HSE06 gives Fe2IrRh3Pt3 (Cm) (+1% biaxial strain in the (010) plane) (remark: not the ground state) a net magnetization of 1.23 Bohr magnetons per atom.